1. Ca3AuSn3Ge2 (space group P-62m), (10-10) surface, 19.6 Å film: GGA-PBEsol surface energy γ 0.6 J/m^2
2. (101̄0) NiAs-type AlP surface (space group P6₃/mmc), 12.4-Å-thick slab: r²SCAN+rVV10 mean density of states in a window of roughly ±0.2 eV centred on E_F 0.138 states/eV per atom
3. CsCl-type CoSi (space group Pm3̄m), Nb substituting for Co (Nb_Co), 1 out of 16: r2SCAN meta-GGA (remark: doubtful) energy of substitution 1.2 eV
4. FeCoNi4 (space group P3m1): GGA-PBEsol E_f 0.0 eV atom⁻¹